C in place of one Rh atom 3.3 Å below the Si-terminated MnP-type RhSi(011) surface, axes b < a < c, C relaxes off the site by r2SCAN+rVV10 on rescaled rev-vdW-DF2 geometries (remark: the same calculation in rev-vdW-DF2 missed its lab check on pure metals; a whole plane shifted sideways, so it may depend on the slab's size) → ΔE<sub>f</sub>(C_Rh) vs. CH<sub>4</sub>(g) − 2 H<sub>2</sub>(g) and solid Rh 5.23 eV
substitutional Ge on one Si site 4.5 Å below the Si-terminated IrSi(011) surface, axis convention b < a < c by BEEF-vdW on rescaled rev-vdW-DF2 geometries (remark: the same calculation in rev-vdW-DF2 missed its lab check on pure metals) → formation energy of substitutional Ge on the Si site (referenced to the elemental solids) 0.90 eV